Simulation summary

Si(100)-(2×1):H,OH (one of each per dimer, OH at the same end of every dimer in a row), band of the rock of CH3 bonded to C (mixed with the C-C stretch of CH3 bonded to C; N-C stretch of CH2 bonded to C and N; the 2nd highest in wavenumber of 3 such; one mode per cell) at the reacting site after the step O-H* + Hf(NEtMe)4 → O-Hf(NEtMe)3* + HNEtMe, in-plane cell area of 1.2 nm² | PBEsol (remark: not checked against measurements; the product may have lower forms) | I_IR per cell (E ⊥ surface): 29 km/mol
amorphous indium-gallium oxide (1:2 In:Ga), O atom (bonded to 1 In and 2 Ga; 3.53 Å from the defect) at interstitial H (charge -1; as H on metal; nearest metals Ga at 1.7 Å, Ga at 1.9 Å, In at 3.3 Å, Ga at 3.4 Å and Ga at 3.4 Å) | r2SCAN (remark: not checked against measurements; a learned potential made the glass; usually not the lowest form at this charge; without the cell's charged background, about 0.2 eV higher per unit of positive charge; with the core hole its sign may differ) | initial-state O 1s core-level binding energy shift relative to the O average in the defect-free film: -0.39 eV | O 1s binding energy shift in the initial-state approximation, relative to the same atom without the defect: -0.07 eV
rock-salt zirconium(III) nitride (Fm-3m), phosphorus incorporated on the zirconium sublattice | PBEsol (remark: not checked against measurements) | lowest principal value of the force dipole tensor (positive when it dilates the crystal): -3.0 eV | middle principal value of the elastic dipole tensor P_ij (positive = expands the crystal): -3.0 eV | highest principal component of the elastic dipole tensor, P_max (positive for expansion of the host): 0.0 eV
bare Ru(0001), band of the antisymmetric stretch of H bonded to Ru and Si (mixed with the symmetric stretch of H bonded to Ru and Si; bend of SiH bonded to three Ru; one mode per cell) at the reacting site before the step Cl* + SiH3* → SiH3Cl (earlier: SiH3Cl dissociates at its bond to Cl), 1.0 nm² cell | r²SCAN+rVV10 (remark: such values missed their lab check in r2SCAN+rVV10) | harmonic vibrational wavenumber ν̃: 838 cm⁻¹ | harmonic band position after H → D exchange: 600 cm⁻¹
amorphous oxide with a metal composition of In:Ga:Zn = 3:1:1, In atom (bonded to 6 O; 3.50 Å from the defect) at an O vacancy with one H 2.2 Å away (charge -1; as H on metal; the missing O was bonded to 4 In; the metals nearest to the vacant site are In at 1.8 Å, In at 2.0 Å, In at 2.4 Å, In at 2.6 Å and In at 3.7 Å) | r2SCAN (remark: such values missed their lab check, which had only other elements; a learned potential made the glass; it may ionize in a larger cell; metals trap two of the electrons, and in HSE06 such forms are almost never as stable as charge +1) | ¹¹⁵In quadrupolar coupling constant C_Q: 305 MHz | electric field gradient asymmetry parameter: 0.67
amorphous indium-zinc oxide (2:1 In:Zn), O atom (neighbours Zn at 1.91 Å (which has 4 O), In at 2.09 Å (6 O), In at 2.18 Å (6 O), In at 2.64 Å (5 O)), quenched sample no. 6, free of defects, convolved with a 1 eV broadening function, energies calibrated on the observed peak of ZnO | r²SCAN with half a core hole (remark: such values missed their lab check; a learned potential made the glass) | O K-edge absorption onset at a cross section of 0.25 Mb: 531.59 eV | E_centroid (O K-edge XAS, 528–548 eV): 538.20 eV | O K-edge XANES peak energy (peak 1 of 2): 534.6 eV | O K-edge absorption peak energy (2nd of 2 peaks): 538.9 eV
amorphous gallium-zinc oxide (1:2 Ga:Zn), H atom (neighbours Zn at 1.66 Å (which has 3 O), Zn at 1.70 Å (3 O); nearest O at 2.61 and 2.67 Å) at an O vacancy holding one H (charge -1; as H on metal; the missing O was bonded to 4 Zn; nearest metals Zn at 1.7 Å, Zn at 2.0 Å, Zn at 2.3 Å, Zn at 2.7 Å and Zn at 3.3 Å) | HSE06 on r²SCAN geometries (remark: such values missed their lab check, which had only other elements; a learned potential made the glass; it may ionize in a larger cell; metals trap two of the electrons, and in HSE06 such forms are almost never as stable as charge +1; includes a lasting rearrangement of the glass) | ²H quadrupole coupling constant C_Q: 0.070 MHz | electric field gradient asymmetry parameter: 0.30
Te on Si's site near the interface of pseudomorphic Si0.75Ge0.25 on Si(001), 2.1 Å inside the Si0.75Ge0.25 layer from interface no. 1, 4-fold Si coordination | TASK (remark: one site in one model; shallow levels aren't counted; includes a wider rearrangement of the stack) | lowest-energy charge state with the Fermi level at the Si0.75Ge0.25 valence band edge: 2 e | thermodynamically stable charge state at E_F = E_CBM in Si0.75Ge0.25: 0.00 e
wurtzite Al0.67Sc0.33N(0001) film sandwiched between two Pt(111) electrodes under short-circuit boundary conditions, 8 cation planes thick, ordered alloy with zigzag chains of the rarer cation, fcc Pt strained to fit the film, abrupt single-domain model, with Ta in place of the metal of the electrode's first plane at its top interface | PBEsol on r²SCAN+rVV10 geometries (remark: not checked against measurements; an electrode reconstructed) | Δ[(φ_n,top + φ_n,bottom)/2] between polarization states (up − down): 0.27 eV | net energy change on reversing the polarization from down to up: 2.40 J/m^2
solid Cr(C10H10)(CO)3 (C10H10 has SMILES CC1=Cc2ccccc2C1), molecular crystal structure, sp. gr. P212121, primitive cell containing 4 f.u. | rev-vdW-DF2 | mean r(Cr–C): 2.100 Å | shortest non-bonded O...H distance between molecules: 2.39 Å | shortest non-bonded C...H distance between molecules: 2.67 Å | nearest H–H distance between neighbouring molecules: 2.26 Å | shortest non-bonded Cr...O distance between molecules: 4.35 Å
bare Si0.5Ge0.5(100) in the p(2×2) buckled-dimer reconstruction, O atom (bonded to O, and to Si of the surface) of intact adsorbed O2, adsorbed at a surface density of 0.82 × 10¹⁴ per cm² | PBEsol ΔSCF on r²SCAN+rVV10 geometries (remark: not checked against measurements; one random arrangement of the alloy; at best metastable, as a reacted form is lower; less sure, as electrons probably drifted into a level that the hole pulls down) | oxygen 1s core-electron binding energy shift (ΔCEBE) from O bonded to 2 H in gaseous H2O: -3.38 eV
hydroxylated α-cristobalite SiO2(101) with 4.9 single silanols per nm², reaction O-SbCl2* + H2O → O-SbCl(OH)* + HCl (co-reactant's ligand exchange; following O-H* + SbCl3 → O-SbCl2* + HCl; the grafted Sb is bonded to one O of the surface), A = 1.63 nm² per surface cell | ωB97M-V//r²SCAN+rVV10 with a CCSD(T) cluster correction (remark: r2SCAN+rVV10 missed its lab check on barriers; a barrierless path may exist; the products lie above the transition state; the saddle covers only part of the step) | activation energy from the adsorbed state: 0.84 eV | E_TS − E(separated reactants): 0.14 eV | ΔE‡_overall, largest rise from any state to a subsequent one, desorption step included: 1.13 eV